Calculated properties

La6Ge2PS3 in C2/m, neutral S vacancy, site 4i at 0.33 0 0.17, S-rich / r2SCAN+rVV10 / E$_{form}$ 5.3 eV
LaCuOS in P4/nmm, neutral O vacancy, O-rich / r2SCAN / E$_{form}$ 6.5 eV
Nb$_{10}$C$_7$ in C2/m, $\mathrm{V_{Nb}}^{×}$ defect, 8j site at (0.25, 0.1, 0.24), Nb-rich conditions / r2SCAN / E$_{form}$ 4.0 eV
Fe2BeSi in I4/mmm, neutral Be vacancy, Be-rich / r2SCAN / E$_{form}$ 1.3 eV
V$_2$C in P$\bar{3}$m1, $\mathrm{Vac_{V}}^{×}$ defect, V-rich / r2SCAN / E$_{form}$ 5.0 eV
HfTiO4 in I41/a, neutral Ti vacancy, Ti-rich / r2SCAN / E$_{form}$ 13.7 eV
RuCa$_4$O$_6$ in R$\bar{3}$c, $\mathrm{V_{O}}^{×}$ defect, O-rich / r2SCAN / E$_{form}$ 4.9 eV
Ba3Mn2O8 in R-3m, neutral Ba vacancy, site 6c at 0 0 0.21, Ba-rich / r2SCAN+U / E$_{form}$ 8.0 eV
SnHgCu$_2$Te$_3$S in Cm, $\mathrm{V_{Hg}}^{×}$ defect, Hg-rich / r2SCAN+rVV10 / E$_{form}$ 0.8 eV
PtNi$_7$ in Fm$\bar{3}$m, $\mathrm{V_{Ni}}^{×}$ defect, Wyckoff 4a, (x, y, z) = (0, 0, 0), Ni-rich chemical potentials / r2SCAN / E$_{form}$ 1.4 eV
CoVSi in Pnma, $\mathrm{Vac_{V}}^{×}$ defect, V-rich / r2SCAN / E$_{form}$ 3.1 eV
barium yttrium manganese oxide BaYMn2O5 in P4/mmm, #123, neutral vacancy on the manganese sublattice, Mn-rich / r2SCAN+U / E$_{form}$ 2.8 eV
Cu$_2$Ti$_4$O in Fd$\bar{3}$m, $\mathrm{V_{O}}^{×}$ defect, O-rich / r2SCAN / E$_{form}$ 6.3 eV
pseudobrookite Ti$_2$MgO$_5$, $\mathrm{V_{Ti}}^{×}$ defect, Ti-rich / r2SCAN / E$_{form}$ 13.8 eV
Cu$_2$BaSb$_2$ in I4/mmm, $\mathrm{V_{Ba}}^{×}$ defect, Wyckoff position 4e at (0, 0, 0.33), Ba-rich limit / r2SCAN / E$_{form}$ 3.8 eV
Cr$_2$PrB$_6$ in Immm, $\mathrm{V_{Cr}}^{×}$ defect, Cr-rich / r2SCAN / E$_{form}$ 2.7 eV
In$_2$Sr$_3$P$_4$ in Pnnm, $\mathrm{V_{In}}^{×}$ defect, In-rich / r2SCAN+rVV10 (remark: ends as P on In's site beside a vacancy of P) / E$_{form}$ 3.0 eV
InHo$_2$ in P6$_3$/mmc, $\mathrm{V_{Ho}}^{×}$ defect, Wyckoff 2a, (x, y, z) = (0, 0, 0), Ho-rich chemical potentials / r2SCAN / E$_{form}$ 1.2 eV
Al$_7$GaN$_8$ in Cm, $\mathrm{V_{Al}}^{×}$ defect, Wyck. 4b, frac. coords. 0.33 0.25 0.17, Al-rich environment / r2SCAN / E$_{form}$ 9.5 eV
Sr3Ag2Zn9 in Immm, neutral Zn vacancy, site 8l at 0 0.29 0.13, Zn-rich / r2SCAN / E$_{form}$ 0.8 eV
Al$_{45}$V$_7$ in C2/m, $\mathrm{Vac_{Al}}^{×}$ defect, 8j site at (0.07, 0.32, 0.99), Al-rich conditions / r2SCAN / E$_{form}$ 1.1 eV
Zn$_2$SiO$_4$ in R$\bar{3}$, $\mathrm{V_{Zn}}^{×}$ defect, Wyckoff position 18f (0.02, 0.21, 0.42), in the Zn-rich limit / r2SCAN / E$_{form}$ 7.2 eV
Ca$_2$B$_2$O$_5$ in P2$_1$/c, $\mathrm{V_{B}}^{×}$ defect, Wyckoff position 4e at (0.34, 0.54, 0.34), B-rich limit / r2SCAN / E$_{form}$ 9.0 eV
AuHf$_2$ in I4/mmm, $\mathrm{V_{Au}}^{×}$ defect, Au-rich / r2SCAN / E$_{form}$ 2.3 eV
Bi$_3$AsTe$_6$ in R3m, $\mathrm{V_{As}}^{×}$ defect, As-rich / r2SCAN+rVV10 / E$_{form}$ 1.1 eV
AuPdRhHf in Pmmm, $\mathrm{V_{Pd}}^{×}$ defect, Pd-rich / r2SCAN / E$_{form}$ 2.1 eV
AlZnScY in F$\bar{4}$3m, $\mathrm{V_{Sc}}^{×}$ defect, Sc-rich / r2SCAN / E$_{form}$ 2.2 eV
AgInTeSe in I212121, neutral Se vacancy, Se-rich / r2SCAN+rVV10 / E$_{form}$ 2.2 eV
Co$_4$YB in P6/mmm, $\mathrm{V_{B}}^{×}$ defect, B-rich / r2SCAN / E$_{form}$ 1.7 eV
FeMo$_2$B$_2$ in P4/mbm, $\mathrm{V_{Fe}}^{×}$ defect, Fe-rich / r2SCAN / E$_{form}$ 2.0 eV
Cu2Al2Te3Se in C2, neutral Cu vacancy, Cu-rich / r2SCAN+rVV10 / E$_{form}$ 0.2 eV
PtMn$_2$Ti in P4/mmm, $\mathrm{V_{Mn}}^{×}$ defect, Mn-rich / r2SCAN / E$_{form}$ 1.9 eV